Calculated properties

Formula & Space group & Case & Theory & Work function Φ [eV] & experimental value \\
\hline
ZrGe$_{2}$ (zirconium digermanide) & No. 63 & (001) facet, t$_{film}$ = 9.4 Å & PBEsol & 4.25 & - \\
C54-titanium disilicide & - & (100) facet, t$_{film}$ = 7.2 Å & PBE & 3.89 & TiSi2 (Fddd): work function = 3.95 eV \\